{"formula": "TiO2(001) (anatase, hydroxylated, terminal OH at 4.7 nm⁻²)", "case": "C atom (in C4H11O3Ti; bonded to 3 H and C; one of 2 alike) of the adsorbed product of the step O-Ti(OEt)3* + H2O → O-Ti(OH)(OEt)2* + EtOH (earlier: Ti(OEt)4 monomer binds at O-H and loses OEt as EtOH), surface concentration Γ = 0.78 nm⁻²", "xc": "r²SCAN ΔSCF on r²SCAN+rVV10 geometries", "remark": "not checked against measurements; the real surface's full reconstruction is left out; the product may have lower forms", "core-level C 1s binding-energy shift (relative to C bonded to 3 H and C in gaseous Ti(OEt)4) [eV]": -0.46, "initial-state part of the C 1s shift (relative to C bonded to 3 H and C in gaseous Ti(OEt)4) [eV]": 0.40, "final-state (screening) part of the C 1s shift (relative to C bonded to 3 H and C in gaseous Ti(OEt)4) [eV]": -0.86}
{"formula": "ordered Hf0.5Zr0.5O2", "sg": "Pc", "case": "complex formed by aluminum incorporated on the hafnium sublattice and tungsten incorporated on the hafnium sublattice (Al_Hf–W_Hf), polar orthorhombic phase, Hf and Zr in alternate (001) planes, charge 0, spin 1/2, about C1 symmetry, nucleus: Zr with 7 O at 2.06 to 2.27 Å, 3.39 Å from the atom with the most spin", "xc": "PBEsol on HSE06 geometries", "remark": "not checked against measurements", "quadrupole coupling eQVzz/h of ⁹¹Zr [MHz]": 35.5}